Calculated properties

With scalar-relativistic Hartree-Fock, we obtain for an isolated Sn⁰–Os⁰ atom pair (lowest-energy electronic solution found, head-on encounter, energy as ECM) (remark: not checked against measurements; lacks spin-orbit coupling, which matters here) a minimum internuclear distance at a collision energy of 1 eV of 2.151 Å, a minimum internuclear distance at a collision energy of 3 eV of 2.026 Å, a minimum internuclear distance at a collision energy of 10 eV of 1.813 Å, a minimum internuclear distance at a collision energy of 30 eV of 1.561 Å and a minimum internuclear distance at a collision energy of 100 eV of 1.261 Å.

Calculations on an isolated pair of neutral Ti and Te atoms (lowest electronic state found, head-on collision, by centre-of-mass energy) with scalar-relativistic r2SCAN (remark: not checked against measurements; r2SCAN's free Ti atom has a configuration that isn't the lowest in CCSD(T)) yield a minimum internuclear distance at a collision energy of 1 eV of 1.891 Å, a minimum internuclear distance at a collision energy of 3 eV of 1.821 Å, a minimum internuclear distance at a collision energy of 10 eV of 1.660 Å, a minimum internuclear distance at a collision energy of 30 eV of 1.430 Å and a minimum internuclear distance at a collision energy of 100 eV of 1.137 Å.